Calculated properties

DFT-r2SCAN predicts that CuAu2In intermetallic (space group P4/mmm, tetragonal) has a Debye characteristic temperature from elastic data of 171.3 K.
r2SCAN+D3(BJ)-ATM gives Ir2SbAsSe2 (space group P21, monoclinic) (-0.75% uniaxial strain along [001]) a direction-averaged optical dielectric constant of 15.72 and a static refractive index n(0) averaged over directions of 3.965.